K2BaPdV2O8 in P-1 by the Bethe-Salpeter equation (on r2SCAN's bands) -> binding energy of the lowest singlet exciton by the Bethe-Salpeter equation 1.831 eV, height of the first bright exciton above the lowest singlet 1217 meV, separation of the lowest singlet from the first that isn't dark 1102 meV, total oscillator strength of the first bright exciton 0.29 per nm³, best-polarised oscillator strength of the first bright exciton 0.9 per nm³, height of the lowest singlet exciton above the lowest triplet 419.9 meV
Sc2Ge2O7 in Fd-3m, gap: G0W0 by the Bethe-Salpeter equation (on r2SCAN's bands) -> binding energy of the lowest singlet exciton by the Bethe-Salpeter equation 0.898 eV, height of the first bright exciton above the lowest singlet 161 meV, separation of the lowest singlet from the first that isn't dark 161 meV, total oscillator strength of the first bright exciton 0.49 per nm³, best-polarised oscillator strength of the first bright exciton 0.5 per nm³, height of the lowest singlet exciton above the lowest triplet 21.8 meV
O2 S1 in No. 41 by the Bethe-Salpeter equation (on r2SCAN's bands) -> binding energy of the lowest singlet exciton by the Bethe-Salpeter equation 3.655 eV, height of the lowest singlet exciton above the lowest triplet 1117.9 meV, best-polarised oscillator strength of the first bright exciton 0.4 per nm³, total oscillator strength of the first bright exciton 0.12 per nm³, separation of the lowest singlet from the first that isn't dark 0.000 meV, height of the first bright exciton above the lowest singlet 0.000 meV
B1 H4 P1 in No. 144 by the Bethe-Salpeter equation (on r2SCAN's bands) -> binding energy of the lowest singlet exciton by the Bethe-Salpeter equation 1.451 eV, height of the first bright exciton above the lowest singlet 0.000 meV, separation of the lowest singlet from the first that isn't dark 0.000 meV, total oscillator strength of the first bright exciton 2.96 per nm³, best-polarised oscillator strength of the first bright exciton 8.9 per nm³, height of the lowest singlet exciton above the lowest triplet 401.6 meV
α-NaN3, gap: G0W0 by the Bethe-Salpeter equation (on r2SCAN's bands) -> binding energy of the lowest singlet exciton by the Bethe-Salpeter equation 3.907 eV, height of the first bright exciton above the lowest singlet 2800 meV, separation of the lowest singlet from the first that isn't dark 469 meV, total oscillator strength of the first bright exciton 0.19 per nm³, best-polarised oscillator strength of the first bright exciton 0.6 per nm³, height of the lowest singlet exciton above the lowest triplet 1062.1 meV